Calculated properties

| Compound | Symmetry | Functional | Lowest Γ-point phonon frequency excluding acoustic modes (imaginary reported as negative) [cm-1] | Average ε_∞ | Isotropically averaged refractive index n(λ → ∞) | Signed birefringence (n_ε − n_ω) | experiment |
|---|---|---|---|---|---|---|---|
| CaZrO3 | R3c | DFT (PBEsol) | 176.5 | 4.529 | 2.128 | -0.042 | CaZrO3 (orthorhombic perovskite, Pnma): refractive index 2.05 (at 589 nm, least principal value) |